Computed values

At the DFT-r2SCAN level, CsCd4As3 [P4/mmm] shows an ω_max(Γ) without LO-TO splitting of 183 cm-1, a frequency of the lowest-lying optical mode of 38 cm-1 and an in-phase vibration frequency of Cs and its periodic replicas of 43 cm-1.

At the r2SCAN+rVV10 level, Rb4PbBr6 [R-3c] shows an ω_max(Γ) without LO-TO splitting of 134 cm-1, a phonon frequency ω of the strongest Raman-active mode with 120 < ω < 400 cm⁻¹ of 134 cm-1, a Raman efficiency of the most intense line between 120 and 400 cm⁻¹ of 98.3 10⁻⁹ per cm and steradian, a differential Raman cross-section per unit volume summed over all non-LO lines between 120 and 400 cm⁻¹ of 100.5 10⁻⁹ per cm and steradian and a fraction of the full spectrum's integrated Raman intensity due to the strongest line from 120 to 400 cm⁻¹ of 25 %.